DFT results

An indium-on-thallium substitution (In_Tl) (site 1 of 2) in Br4 K1 Na1 Tl2 (#10) (1-in-8 replacement) was studied in r2SCAN meta-GGA, where its ΔE_sub equals 0.54 eV.